DFT results

| compound | symmetry | system | method | remark | result |
|---|---|---|---|---|---|
| PtAg3Cu4 | R3m | - | EAM (force field) | without LO-TO splitting | highest Γ-point phonon frequency 257 cm⁻¹ |
| CdZn3S2Se2 | P3m1 | (11-20) surface, 10.0 Å film | GGA-PBE | - | average distance from each atom to its closest neighbor 2.398 Å; film thickness (nucleus to nucleus) 9.107 Å; shortest interatomic distance d_min 2.268 Å |
| Li₂GaAlO₄ | C222₁ | - | SevenNet-l3i5 (machine-learned potential) | - | V/N 11 A^3/atom |
| Na₂NiO₂ | Immm | neutral missing Ni atom, 35-atom cell | r²SCAN | - | total spin magnetic moment of the cell 2 μB; maximum local spin moment 0.466 μB |
| HfTiN | Cmmm | (100) surface, 13.9 Å film | GGA-PBEsol | - | surface energy 2.3 J/m2 |
| GeSb2S2Te2 | R3m | sheet, 1 layer | optB88-vdW | doubtful: it includes the strain energy of another functional's geometry | formation energy -0.2 eV per atom |
| L10 CoNi | P4/mmm | (110) surface, 10.3 Å film | GGA-PBEsol | - | workfunction 4.9 eV |
| YSc₂N₃ | I4/mmm | (110) facet, 4.6 Å film | r²SCAN | - | E_vac − E_CBM 2.3 eV |
| In2GaAl3N6 | Cm | neutral N vacancy (next to 3 Al and 1 In), 36-atom cell | GGA-PBEsol | - | average outward breathing displacement of the defect's nearest neighbours 0.015 Å; maximum displacement of a host atom from its unrelaxed position 0.293 Å |
| W₂As₂IBr | Pm | - | PET-OMAD-S (machine-learned potential) | doubtful: it includes the strain energy of another functional's geometry | mixing enthalpy with respect to Pm WAsI and Pm WAsBr 7.643 meV atom⁻¹ |
| Pb₄HfZrSn₂O₁₂ | Amm2 | - | GGA-PBEsol | - | average distance from Hf to its 6 nearest neighbors 2.073 Å |
| KLiSnN₂ | P4̄m2 | substitutional In on the Sn site, 16.7% In | B3LYP | doubtful | calculated maximum gap around the Fermi energy 0.936 eV |
| zinc diiodide (ZnI₂) | - | free-standing 2D crystal | r²SCAN | - | E_vac − E_CBM 3.0 eV |
| Ta₂Mo₂O₁₁ | R3̄m | - | LDA | - | V/N 15 A^3/atom |
| GeSi₅N₈ | I4̄ | substitutional S on the N site (next to 1 Ge and 2 Si), 1 in 16 | GGA-PBEsol | doubtful | substitution energy E_sub 4.5 eV |
| titanium disilicide (TiSi₂) | - | (001) slab, about 9 Å thick, with Hf for the outermost Ti | LDA | - | workfunction 3.9 eV |